Sc4RhZn2Al [R-3m] was studied in DFT-r2SCAN, where its states at the Fermi level equals 0.54 per eV per atom.
orthorhombic Ag₃S₂ [Fdd2] was studied in DFT-r2SCAN, where its mean interband ε2 from 800 to 2500 nm equals 8.2.
trigonal AgMgPuCl₆ [P3̄1c] was studied in r²SCAN+U, where its mean Bader charge (Ag) equals 0.68 e, its mean Bader charge (Mg) equals 1.74 e, its mean Bader charge (Pu) equals 2.07 e and its mean Bader charge (Cl) equals -0.75 e.
Within r²SCAN+rVV10, monoclinic Cs₂Pb₂PaS₆ [C2/m] is found to have a plasma frequency of 1.73 eV, a rms Fermi velocity of 2.70 ×10⁵ m/s, a resistivity times mean free path of 46.5 ×10⁻¹⁶ Ω m², a lowest plasma frequency of 0.24 eV, a highest plasma frequency of 2.28 eV and a resistivity times mean free path along best axis of 27.8 ×10⁻¹⁶ Ω m².
Within r²SCAN+rVV10, monoclinic TlMg₂In₂Cl₇ [C2/m] is found to have an electrons per atom (filled shells, Tl 6s) of 2.0, a band centre from the valence band top (filled shells, Tl 6s) of -3.57 eV, an electrons per atom (filled shells, Tl 6p) of 0.7, an electrons per atom (filled shells, In 5s) of 1.9, a band centre from the valence band top (filled shells, In 5s) of -1.81 eV and an electrons per atom (filled shells, In 5p) of 0.7.
Within r²SCAN+rVV10, trigonal NiSe₂ (nickel diselenide) [P3̄m1] is found to have a bulk modulus of 62 GPa.
Within DFT-r2SCAN, orthorhombic Ag₁₄AuBi [Amm2] is found to have a mean Bader basin volume (Ag) of 17.7 Å³, a mean Bader basin volume (Au) of 20.8 Å³ and a mean Bader basin volume (Bi) of 21.8 Å³.
Li2CaGeBr6 [C2/c] was studied in r²SCAN+rVV10, where its electron mass (at 2° from [10−1]) equals 0.52 m_e, its electron mass (along b) equals 6.1 m_e and its electron mass (at 25° from the normal to the ab plane) equals 9.0 m_e.
rhombohedral SrHfSb₂ [R3̄m] was studied in r²SCAN+rVV10, where its volume equals 29.6 Å³ per atom.
cubic NaSrAlH₆ [F4̄3m] was studied in DFT-HSE06, where its calculated least direct gap equals 3.62 eV and its calculated band gap with spin-orbit coupling equals 3.62 eV.
rhombohedral Cs₃U₃SnS₈ [R3̄m] was studied in r²SCAN+rVV10, where its site moments (U) equals 2.15 μB.
MgPd4Ga3 [R3] was studied in DFT-r2SCAN, where its colour CIELAB (L*) equals 79, its colour CIELAB (a*) equals 1, its colour CIELAB (b*) equals 2 and its colour CIELAB (C*) equals 2.
tetragonal CrAsO₄ (chromic arsenate) [I4₁md] was studied in r²SCAN+U shifted to the HSE06 gap, where its refractive index at long wavelengths equals 2.14, its electronic permittivity equals 4.58, its refractive index at 589 nm equals 2.20, its birefringence at long wavelengths equals 0.162, its birefringence at 589 nm equals 0.173 and its onset of direct absorption at 1 per μm equals 3.23 eV.
BaMgPd [Pnma] was studied in DFT-r2SCAN, where its quadrupole coupling size (Mg) equals 3.50 MHz, its highest NQR line (Mg) equals 1.05 MHz, its field gradient Vzz (Pd) equals -5.69 ×10²¹ V/m², its field gradient's asymmetry (Pd) equals 0.88, its quadrupole coupling size (Pd) equals 90.8 MHz and its highest NQR line (Pd) equals 24.5 MHz.
monoclinic K₄BaGe₃O₉ [C2] was studied in DFT-r2SCAN, where its calculated least direct gap equals 4.08 eV.
monoclinic Cu₂HfTeSeS [C2/m] was studied in DFT-r2SCAN, where its distance to the next valence band equals 0.45 eV.
Within DFT-r2SCAN, SrMgGa2Al2 [P-3m1] is found to have a field gradient Vzz (Sr) of -1.15 ×10²¹ V/m², a field gradient's asymmetry (Sr) of 0.00, a quadrupole coupling size (Sr) of 8.45 MHz, a highest NQR line (Sr) of 1.41 MHz, a field gradient Vzz (Mg) of 0.03 ×10²¹ V/m² and a field gradient Vzz (Ga) of 4.29 ×10²¹ V/m².
rhombohedral ThPa₃O₈ [R3̄m] was studied in DFT-r2SCAN, where its interband ε2 (0.5 eV) equals 9.4, its interband ε2 (0.75 eV) equals 15, its interband ε2 (1 eV) equals 8.7, its interband ε2 (1.25 eV) equals 5.2, its interband ε2 (1.5 eV) equals 3.4 and its interband ε2 (2 eV) equals 1.4.
triclinic RbSeS₄ [P1̄] was studied in r²SCAN with spin–orbit coupling, where its r2SCAN gap with the coupling equals 1.12 eV.
trigonal Cs₂Cr(NO₃)₅ [P3₂21] was studied in r²SCAN+U, where its magnetic moment equals 0.13 μB per atom.
monoclinic La₂Pt₆AlGe [C2/m] was studied in DFT-r2SCAN, where its states at Fermi level with spin-orbit coupling equals 0.35 per eV per atom.
tetragonal Ti₅Si₃ (pentatitanium trisilicide) [I4/mcm] was studied in DFT-r2SCAN, where its magnetic moment equals 0.00 μB per atom.
Within DFT-r2SCAN, MgPd2In [P4/mmm] is found to have a resistivity times mean free path along worst axis of 9.48 ×10⁻¹⁶ Ω m².
tetragonal ScCuSb₂ [P4/nmm] was studied in DFT-r2SCAN, where its states at Fermi level with spin-orbit coupling equals 0.32 per eV per atom.